Computed values

At the r2SCAN+D3(BJ) level, HfZr2Se5S in Cm shows an energy of formation of -1.62 eV per atom.
According to HSE06, hexagonal ordered Mg0.75Cd0.25B2 in P6/mmm has an energy of formation of 0.04 eV per atom.
According to LAK, trigonal MgCd2SSe2 in P3m1 (remark: doubtful: it includes the strain energy of another functional's geometry) has an energy of formation of -0.92 eV per atom.
According to rVV10, monoclinic AsSeCl in P2_1/m has an energy of formation of -0.46 eV per atom.
At the r2SCAN-L level, CrPt in P4/mmm (remark: not the ground state) shows an energy of formation of -0.07 eV per atom.
According to r2SCAN, monoclinic rubidium barium thorium sulfide (Rb2BaThS4) in P2/m has an energy of formation of -2.08 eV per atom.
At the TPSS level, orthorhombic titanium molybdenum silicide (TiMoSi) in Ima2 (remark: doubtful: it includes the strain energy of another functional's geometry) shows an energy of formation of -0.60 eV per atom.
At the HSE06 level, trigonal intermetallic Sc2MnRu2Sn in P-3m1 shows an energy of formation of -0.57 eV per atom.